{"compound": "cubic AcHO(110) surface", "space_group": "F4̄3m, #216", "system": "4.1 Å film", "method": "GGA-PBEsol", "surface energy γ [J/m^2]": 0.7}
{"compound": "monoclinic Co₂Ni₂IrAl₅ intermetallic", "space_group": "C2/m, #12", "method": "MACE-MPA-0 (machine-learned potential)", "volume per atom [Å^3/atom]": 12}
{"compound": "Zn2Ge3O8", "space_group": "C2/m", "method": "r²SCAN", "remark": "doubtful", "hole effective mass (harmonic mean over directions) [m₀]": 1.598}
{"compound": "tetragonal PdAu₄Ag₅ intermetallic", "space_group": "P4/mmm, #123", "system": "Pd_Au⁰ defect (site 2 of 2), 40-atom cell, from the pure elements", "method": "OFR2", "remark": "doubtful: it includes the strain energy of another functional's geometry", "formation energy [eV]": -0.1}
{"compound": "Ta2Nb", "system": "(10-10) film, about 12 Å thick ({211} on the underlying cubic axes), with Zr for the outermost Ta", "method": "GGA-PBEsol", "nearest-neighbor distance averaged over all atoms [Å]": 2.807, "geometric thickness (center to center of the outermost atoms) [Å]": 10.73, "minimum distance d_min from a substitution site to any atom in the rest of the slab [Å]": 2.852}
{"compound": "trigonal ZrNbMn₄ intermetallic", "space_group": "P3̄m1, #164", "system": "(101̄0) face, 4.2 Å film", "method": "GGA-PBEsol", "average DOS within approximately ±0.2 eV of the Fermi level [states/eV per atom]": 1.452, "spin polarisation of the electronic states near the Fermi level [%]": 7.82, "largest local magnetic moment (spin contribution) [μB]": 3.003}
{"compound": "orthorhombic BaSn₂O₃ (barium tin oxide)", "space_group": "Pca2₁, #29", "system": "N_O defect (site 2 of 3), 1 in 12", "method": "HSE", "remark": "doubtful: it includes the strain energy of another functional's geometry", "energy of substitution [eV]": 4.3}
{"compound": "tetragonal Cu₂MgSe₄Si(100) surface", "space_group": "I4̄2m, #121", "system": "11.3 Å film", "method": "GAM", "electron affinity [eV]": 4.4}
{"compound": "akimotoite (MgSiO3)", "space_group": "R-3", "system": "In substituting for Si, 1 in 8", "experiment": "undoped MgSiO3 (enstatite, Pbca): band gap 8.8 eV (300 K, normal-incidence specular reflectance)", "method": "GGA-PBEsol", "computed max. energy gap near EF [eV]": 4.756, "computed energy gap between occupied and unoccupied states [eV]": 0.000}
{"compound": "tetragonal Zr₂ScFe₂Cu intermetallic", "space_group": "I4mm, #107", "method": "SevenNet-0 (machine-learned potential)", "volume per atom [Å^3/atom]": 16}
{"compound": "scheelite-type SrMoO4", "space_group": "I41/a", "system": "H substituting for O, 2.5% H", "method": "GGA-PBEsol", "computed max. energy gap near EF [eV]": 3.104, "computed energy gap between occupied and unoccupied states [eV]": 0.484}
{"compound": "orthorhombic PtNi₅Al₆ intermetallic", "space_group": "Cmmm, #65", "method": "LDA", "average DOS within approximately ±0.4 eV of the Fermi level [states/eV per atom]": 0.423}
{"compound": "monoclinic MgCd₂Te₃ (magnesium cadmium telluride)", "space_group": "Cc, #9", "method": "HSE", "computed minimum direct band gap [eV]": 2.079}
{"compound": "TiSTe", "space_group": "R-3m", "system": "sheet, 1 layer", "method": "PET-OMAD-S (machine-learned potential)", "remark": "doubtful: it includes the strain energy of another functional's geometry", "formation enthalpy [eV atom⁻¹]": -1.0}
{"compound": "triclinic As₈P₃SbTa₆", "space_group": "P1, #1", "system": "close pair", "method": "r²SCAN", "closest separation of the Sb atom pair [Å]": 3.067}
{"compound": "tetragonal Ti₅Ta₃N₄ (titanium tantalum nitride)", "space_group": "P4mm, #99", "system": "Zr_Ti defect (site 1 of 5), 1 in 20", "method": "HSE", "energy of substitution [eV]": 0.7}
{"compound": "tetragonal RhIn₆ intermetallic", "space_group": "P4/mmm, #123", "method": "r2SCAN+SOC", "formation enthalpy [eV atom⁻¹]": -0.1}
{"compound": "MgZr3Pt2PdAl2", "space_group": "Amm2", "method": "r2SCAN+SOC", "average DOS within approximately ±0.2 eV of the Fermi level [states/eV per atom]": 0.506}
{"compound": "hexagonal Cd₃S₂Se", "space_group": "P6₃mc, #186", "system": "Fᵢ⁰ defect, 36-atom cell", "method": "PBEsol+D3(BJ)", "computed max. energy gap near EF [eV]": 0.961, "computed energy gap between occupied and unoccupied states [eV]": 0.000}
{"compound": "trigonal Mg₆PtAg₂ intermetallic", "space_group": "P3̄m1, #164", "system": "(101̄1) face, 3.7 Å film", "method": "WC", "remark": "doubtful", "average DOS within approximately ±0.2 eV of the Fermi level [states/eV per atom]": 0.481}
{"compound": "BaTiO3", "space_group": "C2/c", "system": "(001) surface, 5.9 Å film", "experiment": "bulk BaTiO3 (P4mm): smallest direct gap 3.05 eV (298 K, optical absorption)", "method": "HISS", "computed minimum direct band gap [eV]": 5.699}
{"compound": "trigonal Al₂CN₅Ti₈", "space_group": "P3̄m1, #164", "system": "Ga_Al defect, 25% Ga", "method": "r²SCAN", "average DOS within approximately ±0.4 eV of the Fermi level [states/eV per atom]": 0.330}
{"compound": "orthorhombic Fe₅Co₆Si (iron cobalt silicide)", "space_group": "Immm, #71", "system": "V_Co⁰ defect (14-fold site), 24-atom cell", "method": "HSE", "average DOS within approximately ±0.4 eV of the Fermi level [states/eV per atom]": 0.137, "spin polarisation of the electronic states near the Fermi level [%]": 66.97, "total magnetization of the cell [μB]": 49, "largest local magnetic moment (spin contribution) [μB]": 3.323}
{"compound": "CaZrO3", "space_group": "R-3", "system": "N substituting for O, 1 in 18", "method": "r2SCAN+D3(BJ)", "total magnetization of the cell [μB]": 1, "largest local magnetic moment (spin contribution) [μB]": 0.707}
{"compound": "tetragonal Ag₃Cu intermetallic", "space_group": "P4/mmm, #123", "system": "(110) face, 8.0 Å film", "method": "HSE03", "remark": "doubtful: it includes the strain energy of another functional's geometry", "surface energy γ [J/m^2]": 0.9}
{"compound": "RuB", "space_group": "P-6m2", "method": "r2SCAN+rVV10", "average DOS within approximately ±0.4 eV of the Fermi level [states/eV per atom]": 0.277}
{"compound": "monoclinic Sc₂AgGa₂ intermetallic", "space_group": "C2/m, #12", "system": "Ti_Sc defect (next to 4 Ag and 6 Ga), 1 in 12", "method": "GGA-PBEsol", "energy of substitution [eV]": 0.9}
{"compound": "WCr", "space_group": "P4/nmm", "system": "(001) surface, 18.0 Å film", "method": "HSE", "vacuum work function [eV]": 4.4}
{"compound": "monoclinic CoPtSe₄ (cobalt platinum selenide)", "space_group": "P2/m, #10", "method": "r2SCAN+rVV10", "volume per atom [Å^3/atom]": 19}
{"compound": "monoclinic AsBr₂Ca₄P", "space_group": "P2/m, #10", "system": "Heᵢ⁰ defect, 32-atom cell", "method": "GW (G0W0@r2SCAN)", "computed max. energy gap near EF [eV]": 2.872, "computed energy gap between occupied and unoccupied states [eV]": 2.872}
{"compound": "tetragonal NbPt₁₂Al₃ intermetallic", "space_group": "P4/mmm, #123", "system": "Pt_Al⁰ defect (site 2 of 2), 32-atom cell", "method": "v2-sregTM", "average DOS within approximately ±0.4 eV of the Fermi level [states/eV per atom]": 0.605}
{"compound": "trigonal BaMg₂O₈P₂", "space_group": "P3̄, #147", "method": "MACE-MPA-0+D3(BJ) (machine-learned potential)", "volume per atom [Å^3/atom]": 15}